Be_Hg in trigonal HgO (P3221) (x_Be = 16.7%) was studied in r²SCAN+rVV10, where its length of lattice vector a equals 3.497 angstrom, its c lattice constant equals 8.510 angstrom, its doped-site bond distance d_avg, averaged over the 2 nearest neighbours equals 1.460 angstrom and its change in average atomic volume equals -4.877 %.
orthorhombic Fe2Zn2OTe3 (P2221) was studied in PBEsol, where its DOS near E_F (about ±0.4 eV) equals 0.741 states/eV per atom and its maximum atom-resolved spin moment equals 2.523 Bohr magnetons.
Within PET-OMAD-S (machine-learned potential), Sn_Al (site 1 of 2) in monoclinic Ga2AlP3 (Pm) (1 out of 4) is found to have a substitution energy E_sub of 1.23 eV.
A (100) slab of tetragonal Th2NBiO (I-4m2) (t_film = 8.1 Å) was studied in r2SCAN, where its work function φ equals 2.96 eV.
Hf_Y in orthorhombic YIrSi (Pnma) (x_Hf = 25%) was studied in r²SCAN+SOC, where its DOS near E_F (about ±0.4 eV) equals 0.365 states/eV per atom.
tetragonal YScZnIn (P42/mmc) was studied in HISS, where its DOS near E_F (about ±0.4 eV) equals 0.492 states/eV per atom, its G_H equals 40.40 GPa, its isotropic Young's modulus in the Voigt–Reuss–Hill (VRH) scheme equals 101.6 GPa, its c11 equals 143.8 GPa, its c12 equals 8.19 GPa and its c13 equals 58.56 GPa.
Within r²SCAN+rVV10, a 2D slab of tetragonal Nb3Te2 (I4/mmm) (1-layer slab) is found to have a DOS near E_F (about ±0.2 eV) of 0.454 states/eV per atom.
Within HSE06, SrAlGaS4 (I222) is found to have an atomic volume of 23.8 Å³/atom.
Within PBEsol, tetragonal Au2Cu (I4/mmm) is found to have a formation energy of -0.05 eV per atom.
Within PBEsol, a (10-11) slab of rhombohedral MgMn2F6 (R-3) (t_film = 9.2 Å) is found to have a maximum atom-resolved spin moment of 4.232 Bohr magnetons.
Cd7Se5Te2 (I-4m2) was studied in HSE06, where its calculated largest gap near E_F equals 1.278 eV and its calculated energy of the lowest unoccupied state relative to the highest occupied state equals 1.278 eV.
Bi_Sn in tetragonal Ni3Sn (I4/mmm) (1 out of 8) was studied in OFR2, where its DOS near E_F (about ±0.4 eV) equals 0.949 states/eV per atom.
Within LDA, S_As (site 1 of 2) in trigonal Ga3NPAs (P3m1) (1 out of 8) (remark: doubtful) is found to have a total spin moment m_s of the cell of 0.000 Bohr magnetons and a maximum atom-resolved spin moment of 0.000 Bohr magnetons.
Within r2SCAN, the (11-20) surface of NiCu3Al (R3m) (7.8 Å film) is found to have a DOS near E_F (about ±0.2 eV) of 0.439 states/eV per atom, a spin polarisation near the Fermi level of -16.45 % and a maximum atom-resolved spin moment of 0.622 Bohr magnetons.
Within BEEF-vdW, Ga_Sb^{0} (site 4 of 4) in orthorhombic Ga5AlAs2Sb4 (Pmm2) (24-atom simulation cell, with respect to the elemental phases) (remark: doubtful: it includes the strain energy of another functional's geometry) is found to have a defect formation energy of 0.98 eV.
Within GAM, a (11-20) slab of rhombohedral CdS (R3m) (t_film = 10.3 Å) (remark: doubtful: it includes the strain energy of another functional's geometry) is found to have a surface energy γ of 0.38 J m-2.